{"compound": "CsCl-type GaIr", "method": "GGA-PBE", "longitudinal wave velocity of the polycrystalline aggregate [km s⁻¹]": 4.237, "transverse sound velocity vt of the polycrystalline aggregate [km s⁻¹]": 1.643, "θD^el [K]": 228.5}
{"compound": "TaMoN2", "space_group": "Pmm2", "method": "GGA-PBE", "electronic DOS in a window of about ±0.2 eV centered on the Fermi energy [states/eV per atom]": 0.389, "mean Fermi velocity ⟨vF⟩ [10⁵ m/s]": 4.343}